DFT results

Ba3Pd2As2 (space group Immm, orthorhombic)
functional: r2SCAN+rVV10
real relative permittivity (n² − k²) at 633 nm: 11
ε2 at 633 nm: 11

Y2PdAs2 (space group P6_3mc, hexagonal)
functional: r2SCAN meta-GGA
real relative permittivity (n² − k²) at 633 nm: 4.2
ε2 at 633 nm: 17

Sc5GaS4 (space group I4/m)
functional: r2SCAN meta-GGA
real relative permittivity (n² − k²) at 633 nm: -0.01
ε2 at 633 nm: 13

SrAuGe (space group P6_3/mmc, hexagonal)
functional: r2SCAN meta-GGA
real relative permittivity (n² − k²) at 633 nm: -6.3
ε2 at 633 nm: 14

ThCr2Si2 (space group I4/mmm, tetragonal)
functional: r2SCAN meta-GGA
real relative permittivity (n² − k²) at 633 nm: 14
ε2 at 633 nm: 22

ZrTiCSb (space group P-3m1)
functional: r2SCAN meta-GGA
real relative permittivity (n² − k²) at 633 nm: -1.6
ε2 at 633 nm: 17

NbMoSi (space group P-62m, hexagonal)
functional: r2SCAN meta-GGA
real relative permittivity (n² − k²) at 633 nm: 17
ε2 at 633 nm: 33

Nb4C2AsP (space group P-6m2, hexagonal)
functional: r2SCAN meta-GGA
real relative permittivity (n² − k²) at 633 nm: -0.12
ε2 at 633 nm: 22